Computed values

compound, space group, system, functional, remark, result
C at the coincidence interface of Ru(0001) with two sheets of graphene, -, "one solute atom per 0.82 nm², matched at 13:16 surface cells, rotated by 13.9°, graphene strained by -1% and -1%", r²SCAN+rVV10, "not checked against measurements; an idealized interface, with no sites tried inside the graphene", segregation energy from an interstitial site in bulk Ru (negative if bound) (most stable site) -0.26 eV
gas-phase dissociation Ir(allyl)⁺ → Ir + allyl⁺, -, -, ωB97M-V//ωB97X-D3(BJ), "not checked against measurements; unsure, as CCSD(T) disagrees; includes a large, rough spin-orbit shift", dissociation energy at 0 K 4.07 eV
"Si(100)-p(2×2) (clean, buckled dimers)", -, "C atom (bonded to 3 H and O) of intact adsorbed SiMe3(OMe), coverage 0.85 per nm²", HSE06 ΔSCF on r²SCAN+rVV10 geometries, "not checked against measurements; at best metastable, as a reacted form is lower; less sure, as electrons probably drifted into a level that the hole pulls down", core-level C 1s binding-energy shift (relative to C bonded to 3 H and O in gaseous SiMe3(OMe)) -0.09 eV
gas-phase formation of SiBr3OCHO and HBr from SiBr4 and HCOOH by protonolysis, -, -, ωB97X-D3(BJ), -, Si-Br distance (reacting bond in the first reactant) 2.18 Å; Si-Br Mayer bond order (reacting bond in the first reactant) 1.26; Hirshfeld charge on the Si in the first reactant 0.25 e; H-O distance (reacting bond in the second reactant) 0.97 Å; H-O Mayer bond order (reacting bond in the second reactant) 0.95
a free-standing (100) film of 7 cation layers cut from antipolar orthorhombic (Pbca) Hf0.5Zr0.5O2, -, "indexed on a 10.0 × 5.2 × 5.1 Å cell, Hf and Zr in alternate planes, bare", r²SCAN+rVV10, not checked against measurements, surface energy (mean of both faces) 2.31 J/m2; energy relative to the bulk monoclinic (P21/c) phase 569.0 meV per cation; energy of the crystal that it was cut from relative to the bulk monoclinic (P21/c) phase 21.6 meV per cation; magnitude of the difference between its faces' vacuum levels 0.15 eV
O vacancy near the interface of HfO2/SiO2 on Si(001), -, "0.3 Å into the Si from interface 1, the upper (001) face of Si against SiO2, total charge 0, reaction: Si-Si + HF → Si-F + H-Si", r2SCAN, one path at one site in one model; not checked against measurements, forward barrier 1.17 eV; reverse barrier 1.67 eV; reaction energy (final less initial state) -0.50 eV
BN on Al/Co-terminated CoAl(110), -, -, rev-vdW-DF2, -, shortest bond from adsorbate B to surface Co 1.92 Å; shortest bond from adsorbate B to surface Al 2.19 Å; shortest bond from adsorbate N to surface Al 1.99 Å; shortest bond from adsorbate N to surface Co 2.02 Å; B-N bond length within the adsorbate 1.38 Å
Lu-substituted polar orthorhombic Hf0.5Zr0.5O2 with Lu on 6.25% of cation sites and 1.56% of the O sites vacant to compensate it, -, "stress-free, one quasi-random Hf15Zr15Lu2O63 cell, single domain, axis 1 the long one and 3 along the polarization as counted from fluorite", PBEsol, not checked against measurements, "piezoelectric constant d33 -2.0 pm/V; piezoelectric constant d31 -1.7 pm/V; piezoelectric constant d32 -2.5 pm/V; piezoelectric constant d15 -2.3 pm/V; piezoelectric constant d24 8.6 pm/V; piezoelectric constant d33,f of a clamped film (along c) -3.42 pm/V"
isolated neutral Na–Zn atom pair, -, "lowest electronic state found, relative to the separate atoms", scalar-relativistic CCSD(T), not checked against measurements, interaction energy (0.15 Å apart) 11040.9 eV; interaction energy (0.2 Å apart) 6323.7 eV; interaction energy (0.25 Å apart) 4042.6 eV; interaction energy (0.3 Å apart) 2656.4 eV; interaction energy (0.35 Å apart) 1789.8 eV; interaction energy (0.4 Å apart) 1246.5 eV
reaction MoH2(EtCp)* → MoH(EtCp)* + H* on Mo(110), -, -, rev-vdW-DF2, -, Mo-H distance in the transition state (breaking bond) 2.56 Å; magnitude of the transition state's imaginary frequency (rigid slab) 341 cm-1; net Bader charge on the adsorbate in the transition state -0.62 e; zero-point correction to the forward barrier -0.05 eV
β-phase Si3N4 (0001) surface with areal densities of 6.0 NH2/nm² and 6.0 NH/nm², -, "band of the N-H stretch of weakly hydrogen-bonded NH bonded to two Si (one mode per cell) at the reacting site before the step N-MoF5* + NH3 → N-MoF4(NH2)* + HF (earlier: MoF6 binds at N-H and loses F as HF; one surface proton had also moved), 1.5 nm² cell", PBEsol, -, mean length of the stretching bonds 1.043 Å
isolated W adatom on the clean (001) surface of tetragonal β-Mo2N-type W2N, -, -, rev-vdW-DF2, "the same calculation in r2SCAN+rVV10 missed its lab check on barriers; the adatom is metastable, as it's lower once it enters or rearranges the surface; it may sink or react before it hops; the surface is metastable, as it has a lower form", hopping diffusion barrier in the easiest direction 1.354 eV
the gas-phase dissociative ionization e⁻ + OsO2F2 → OsOF2 + O⁺ + 2 e⁻, -, -, r²SCAN-D4//ωB97X-D3(BJ), not checked against measurements, thermochemical threshold energy at 0 K 18.87 eV
"initially bare Ir(111), after adsorbing 1.3 N per nm²", -, "reaction N(g) → N(surface), 0.76 nm² cell", r²SCAN+rVV10, this method missed its lab check, mean reaction energy (from zero up to this coverage) -5.18 eV
the aqueous cleavage of the Si-N bond of Si(NH2)3-NHSi(CH3)3 (a cluster model of SiCN) by water (helped by H3PO4), -, "3 further explicit waters, etchant at 1 mol/L, associative path", PBE0-D3(BJ)/SMD//B3LYP-D4, "this method missed its lab check; the change with temperature is unreliable; the vibrations don't confirm a saddle; probably overstates the barrier, as another protonated group would leave first; ωB97M-V's Si-N barriers are far below those from measured etch rates", "log10 of the Eyring rate per bond in s⁻¹ (80 °C, 1 mol/L of etchant) -0.4; log10 of the Eyring rate per bond in s⁻¹ (160 °C, 1 mol/L of etchant) 2.2"
Pt, Fm-3m, "free-standing 0.46 nm diameter [110] nanowire, 3 atoms per repeat", RPBE on rescaled PBEsol geometries, not checked against measurements, excess energy over the bulk crystal (0 K) 1.516 eV/atom; excess energy per nominal surface area (0 K) 1.77 J/m²
"solid Co(C15H27Si)(C6H10) (C15H27Si has SMILES Cc1c(C)c([Si](C)(C)C(C)(C)C)[c-](C)c1C, C6H10 has SMILES C=C(C)C(=C)C)", -, "molecular crystal, space group P-1, 2 formula units per primitive cell, hypothetical packing copied from the Rh analogue", r²SCAN+rVV10//rev-vdW-DF2, the same calculation in rev-vdW-DF2 missed its lab check on differences between like compounds, static sublimation energy (no vibrations) 130.6 kJ/mol; sublimation enthalpy at 298 K (estimated as the static energy minus 2RT) 125.6 kJ/mol
amorphous InGaZnO4, -, "O atom (bonded to 1 In, 1 Ga and 1 Zn; 3.91 Å from the defect) at interstitial H (charge -1; as H on metal; nearest metals In at 1.9 Å, Zn at 2.1 Å, Ga at 2.1 Å, Zn at 2.3 Å and In at 3.1 Å)", HSE06 on r²SCAN geometries, such values missed their lab check; a learned potential made the glass; usually not the lowest form at this charge, quadrupole coupling C_Q of ¹⁷O 5.95 MHz
amorphous In-Ga-Zn oxide (In:Ga:Zn = 2:1:3), -, "90 O atoms, defect-free, quenched sample 2", r2SCAN, not checked against measurements; a learned potential made the glass, standard deviation over atoms of the initial-state O 1s shift 0.35 eV; lowest initial-state O 1s binding-energy shift (relative to their mean) -0.84 eV; highest initial-state O 1s binding-energy shift (relative to their mean) 0.79 eV
tetragonal (P42/nmc) Hf0.5Zr0.5O2 with Ga on 6.25% of the cation sites and compensating vacancies on 1.56% of the O sites, -, "clamped to the polar phase's (111) plane at -3% biaxial strain, in its own lowest orientation, one quasi-random Hf15Zr15Ga2O63 cell", PBEsol, "not checked against measurements; the tetragonal cell is distorted, and is tetragonal only on average", mean optical permittivity 5.14
gas-phase dissociation ZnH(SMe)⁺ → Zn(SMe)⁺ + H, -, -, ωB97M-V//ωB97X-D3(BJ), not checked against measurements, dissociation energy at 0 K 2.36 eV
organosilicate glass (SiCOH) with two methyl groups to three Si (modelled as Si27C18O45H54), -, "reaction Si-CH3 + H2S → Si-SH + CH4 of one molecule with one Si-CH3 bond, at one 1.85 Å bond picked as typical, with the attacked Si bonded to 3 O and 1 C, and the leaving C to 3 H and 1 Si at angles of 108°, 112° and 113° to the bond", transition-state theory on r²SCAN+rVV10, not checked against measurements; the glass is a bond-switching model; no tunnelling or back reaction, "log10 of the prefactor in s⁻¹ (including the zero-point term, 900 °C) 11.7"
amorphous indium gallium zinc oxide with an atomic ratio of In:Ga:Zn = 2:1:2, -, "O atom (bonded to 2 In, 1 Ga and 1 Zn at 1.95 to 2.26 Å), defect-free, quenched sample 3", HSE06 on r²SCAN geometries, such values missed their lab check; a learned potential made the glass, quadrupole coupling C_Q of ¹⁷O 2.46 MHz
amorphous Ga-Zn mixed oxide with a molar Ga-to-Zn ratio of 1:2, -, "O atom (bonded to 1 Ga and 3 Zn at 1.84 to 2.10 Å), defect-free, quenched sample 1", r2SCAN, such values missed their lab check; a learned potential made the glass, quadrupole coupling C_Q of ¹⁷O -1.99 MHz; field-gradient asymmetry η 0.81